Within rev-vdW-DF2, SiHI2 adsorbed on Si-terminated Mo3Si(110) precovered with 14.8 N per nm² (cell cross-section 1.35 nm^2) (remark: the surface itself rearranges; the layer rearranges into a lower form than its reference; the layer has a lower arrangement that the search missed; may include a further rebuilding of the surface) is found to have a shortest Si-Si bond length at the adsorbate/surface interface of 2.37 angstrom, a maximum I–Si bond distance in the adsorbate of 2.48 angstrom and an internal Si-H bond length of the adsorbate of 1.50 angstrom.
Within RPBE//rev-vdW-DF2, the elementary step SiH3CH3* → CH3* + SiH3* on the Si-terminated C54-TiSi2(111) slab bearing 8.8 additional Si adatoms per nm² (cell cross-section 1.36 nm^2) (remark: not checked against measurements) is found to have a reaction energy at infinite separation of the adsorbed species of -0.55 eV.
A Si atom (bonded to 2 N and 2 C) of intact adsorbed SiMe2(NMe2)2 on clean monoclinic HfO2(001) surface (coverage = 0.95/nm2) was studied in r2SCAN ΔSCF on r2SCAN+rVV10 geometries (remark: its lab check passed, but had no case like this; the surface is metastable, as it has a lower form; a bond of the surface opens), where its binding energy Eb of the silicon 2p3/2 level with respect to the vacuum level of the surface without adsorbates (calibrated to one measured line) equals 106.78 eV.
The ligand transfer F* + Si(CH3)3(NMe2) → NMe2* + SiF(CH3)3, which hands NMe2 to a top Ga atom (originally bonded to 3 F and 2 O) on fluorinated (010)-oriented beta-phase Ga2O3, fluorine areal density 11.6×10¹⁴ cm⁻² (1.37 nm^2 surface supercell) was studied in r2SCAN+rVV10 (remark: not checked against measurements; the surface is metastable, as it has a lower form), where its E_ads of the reactant prior to reaction (more negative = stronger binding) equals -1.85 eV, its reaction energy from the separated reactants to the separated products equals -1.55 eV and its reaction energy from the separated reactants to the adsorbed products, before desorption equals -1.28 eV.
Within HSE06 on r2SCAN geometries, a Zn atom (neighbours O at 1.94, 1.99, 2.01 and 2.41 Å; H at 1.63 Å; nearest metal In at 2.95 Å; 1.63 Å from the defect) at an O vacancy with one H 2.6 Å away (charge -1; as H on metal; the missing O was bonded to 2 In and 1 Zn; the metals nearest to the vacant site are Zn at 1.7 Å, In at 1.7 Å, In at 1.9 Å, In at 3.2 Å and Zn at 3.7 Å) in a-In-Zn-O (cation ratio In:Zn = 1:2) (remark: such values missed their lab check; a learned potential made the glass; metals trap two of the electrons, and in HSE06 such forms are almost never as stable as charge +1) is found to have a QCC C_Q for Zn-67 of -8.9 MHz and an asymmetry parameter η of the electric field gradient tensor of 0.72.
Within HSE06 ΔSCF on r2SCAN+rVV10 geometries, an F atom (bonded to Ga of the surface) of reacted XeF2 (split into Xe (with no bond to the surface), F (on Ga) and F (on As)) on bare GaAs(110) surface (coverage = 0.74/nm2) (remark: its lab check passed, but had no case like this; other products may be lower) is found to have a binding energy Eb of the fluorine 1s level with respect to the vacuum level of the surface without adsorbates (calibrated to one measured line) of 688.07 eV.
Within rev-vdW-DF2, substitutional Zr at a site 4.0 Å below the Rh(110) surface is found to have a height of Zr relative to the top atomic plane of the clean surface of -3.85 angstrom, a deviation of the zirconium atom from the regular lattice position of 0.10 angstrom, a shortest Zr–Rh distance of 2.69 angstrom, an AIM atomic charge q_Zr of 1.58 e and a greatest distance moved by a host atom of 0.12 angstrom.
Within r2SCAN+rVV10, the reaction O-Zr(NEtMe)3* → O-ZrH(NEtMe)2* + MeN=CHMe (β-hydride elimination; following O-H* + Zr(NEtMe)4 → O-Zr(NEtMe)3* + HNEtMe; the grafted Zr is bonded to one O and one OH of the surface) on α-cristobalite SiO2(101) with a single-silanol surface concentration of 4.9 × 10¹⁴ cm⁻² (slab area 1.63 nm² per cell) is found to have a slab HOMO energy vs. vacuum after reaction (any gas-phase product removed) of -5.41 eV, a lowest unoccupied eigenvalue of the final-state slab (E_vac = 0, any gas-phase product removed) of -1.83 eV and a Δμz per cell (z outward, surface after the step minus surface before, any gaseous product removed) of 0.08 e Å.
a (110)-oriented SrTiO3/SrHfO3 perovskite superlattice (1:3 cation layers per repeat, no external stress) was studied in r2SCAN+rVV10 (remark: not checked against measurements), where its total energy minus the combined energy of 0.25 SrTiO3 and 0.75 SrHfO3, each in the perovskite structure equals 50.8 meV per formula unit.
Within r²SCAN, GaSb (F-43m) with O on 1.56% of the Sb sites (2.7×10²⁰ cm⁻³) (periodic array of neutral dopants, at the undoped r2SCAN+rVV10 lattice, site symmetry 3m) (remark: another form is close in energy, and other methods may prefer it) is found to have an average relative lattice constant change expected on relaxing the supercell of -0.221 % and a lattice strain Δa/a0 normalised by the number of dopant atoms per unit volume of -8.05 Å3.
a single Sb adatom at an A step (with a square microfacet) of Os(0001) was studied in r2SCAN+rVV10 (remark: not checked against measurements), where its energy change on adsorbing a free atom at the step's foot (negative if bound) equals -5.862 eV.
V migration by the interstitial mechanism in RuSi (space group Pm-3m) was studied in r²SCAN (remark: not checked against measurements; a lower path may be missing), where its migration barrier in all three dimensions equals 0.72 eV, its transition-state solution energy of V, highest saddle, vs. elemental bulk V equals 7.25 eV and its Em for the direct interstitial mechanism, solute never residing on a host site equals 0.32 eV.
Vacancy-mediated migration of gallium in Ta2C (space group P-3m1, no. 164) (Ta-site species + V_Ta pair, chemical-potential range cut off by elemental precipitation or spontaneous vacancies, stability against other compounds not imposed) was studied in RPBE on r2SCAN geometries (remark: the same calculation in r2SCAN missed its lab check; diffusion in real samples may be far faster), where its Ea for diffusion, equilibrium cv, Ta-rich equals 7.93 eV and its Ea for diffusion, equilibrium cv, C-rich equals 6.94 eV.
Within PBEsol on HSE06 geometries, a carbon-on-silicon antisite paired with phosphorus replacing silicon (C_Si–P_Si) in 4H-SiC (space group P6_3mc, no. 186) (4H polytype, charge 0, spin 1/2, on the quasi-cubic site of Si and the quasi-cubic site of Si, about C1 symmetry, nucleus: Si with 4 C at 1.88 to 1.93 Å, 3.03 Å from the atom with the most spin) (remark: this charge is never the stable one) is found to have a N↑ − N↓ in the atom's Voronoi cell of 0.017 electrons.
Ca migration by the vacancy mechanism in TiN (space group Fm-3m) (on Ti's site, paired with a vacancy of Ti) was studied in RPBE on r2SCAN geometries (remark: the same calculation in r2SCAN missed its lab check), where its activation energy for diffusion with a frozen-in vacancy concentration equals 3.33 eV.
The reaction W-O + NH3 → W-NH2 + H-O of one molecule with one W-O bond in amorphous WO3 network (one bond selected for low ETS, r = 1.94 Å, CN(attacked W) = 5 O, CN(leaving O) = 2 W, θ(W–O–W) = 105°) was studied in transition-state theory on r2SCAN+rVV10 (remark: not checked against measurements; a learned potential made the glass; other bonds change too; its cells are open ones, with large voids; may be several orders of magnitude too high; the search is unsure in glasses with a metal; counted from a lower form of the glass; no tunnelling or back reaction), where its log10 per-bond rate (s⁻¹, equilibrated with 1 bar of gas, 25 °C) equals -4.4.